Computed values

* Co$_2$AgZn$_3$ (Cmmm): r2SCAN meta-GGA Co 3d orbital occupancy per atom 7.9, centroid of the occupied Co 3d PDOS (E$_F$ = 0) -2.25 eV, Ag 4d orbital occupancy per atom 9.8, centroid of the occupied Ag 4d PDOS (E$_F$ = 0) -5.67 eV, Zn 3d orbital occupancy per atom 10, centroid of the occupied Zn 3d PDOS (E$_F$ = 0) -7.63 eV
* Pb$_2$BrF$_3$ (C2/m): r2SCAN meta-GGA F 2p orbital occupancy per atom 5.6, DOS-weighted average of E − E$_{VBM}$ over occupied F 2p states -3.08 eV